Formula, Symmetry, System, Method, Remark, Highest phonon wavenumber at q = 0 (without LO–TO splitting) [cm-1]
intermetallic ScIrRhGa, F-43m, constrained to the ScIrCoGa lattice, BEEF-vdW, without LO-TO splitting, 291
TaSiGe, P4/nmm, -, PBEsol, without LO-TO splitting, 445
ZnTlAlSeTe3, P1, -, HSE06, without LO-TO splitting, 336
Tl2SrSnTe4, I-42m, -, HSE12s, without LO-TO splitting, 182
beta-tungsten trioxide, Pbcn, -, PBEsol, without LO-TO splitting, 1063
B2 MnPd, -, "+2% (110) biaxial strain, out-of-plane dimension fixed", PBEsol, not the ground state; without LO-TO splitting, 200
indium aluminum antimonide In4AlSb5, R3m, -, PBEsol, without LO-TO splitting, 304
intermetallic AuCd5, P-62m, -, vdW-DF-C09, without LO-TO splitting, 174